First-principles data

1. PaTl2RbTe4 (space group P2/m): r²SCAN+rVV10 EFG tensor eigenvalue Vzz for Rb -3.04 ×10²¹ V/m², (Vxx − Vyy)/Vzz at the Rb site 0.36, size of the Rb NMR quadrupolar coupling CQ 9.81 MHz, max. NQR freq. (Rb) 5.01 MHz
2. C8H6Cl2CuN2 (space group C2/m): r²SCAN+rVV10 shifted to the HSE06 gap long-wavelength limit of the optical refractive index n∞ 1.95, optical permittivity ε_opt 3.82, 589 nm refractive index 2.04, long-wavelength refractive-index anisotropy 0.369, refractive-index anisotropy at 589 nm 0.414, Abbe value 11
3. CoMnTi2 (space group Fm-3m): r2SCAN ⟨q_Bader⟩(Ti) 1.25 e, ⟨q_Bader⟩(Mn) -1.04 e, ⟨q_Bader⟩(Co) -1.46 e
4. SnAu3Ba2Ge4 (space group P-4m2): r2SCAN Ba 5d PDOS at EF (states/eV/Ba atom) 0.28, Au 5d PDOS at EF (states/eV/Au atom) 0.11, Sn 5s PDOS at EF (states/eV/Sn atom) 0.069, Sn 5p PDOS at EF (states/eV/Sn atom) 0.22, Ge 4s PDOS at EF (states/eV/Ge atom) 0.042, Ge 4p PDOS at EF (states/eV/Ge atom) 0.42
5. C13H9BF2N2S (space group Cc): r²SCAN+rVV10 energy separation ΔE to the next valence band 0.00 eV
6. SnMgSi4O10 (space group P4/ncc): r2SCAN EFG tensor eigenvalue Vzz for Mg 0.56 ×10²¹ V/m², (Vxx − Vyy)/Vzz at the Mg site 0.00, size of the Mg NMR quadrupolar coupling CQ 2.71 MHz, max. NQR freq. (Mg) 0.813 MHz, EFG tensor eigenvalue Vzz for Sn 4.61 ×10²¹ V/m², (Vxx − Vyy)/Vzz at the Sn site 0.00
7. CsRb2Pa3S8 (space group Cm): r²SCAN+rVV10 DOS(EF) (with SOC) 0.37 per eV per atom
8. Bi3O5 (space group C2/m): r2SCAN rigidity modulus 28.4 GPa, Young's modulus of elasticity 74.0 GPa, Poisson's ratio ν 0.30, mass density 9.05 g/cm^3, bulk modulus 57.7 GPa, Ranganathan–Ostoja-Starzewski anisotropy index 16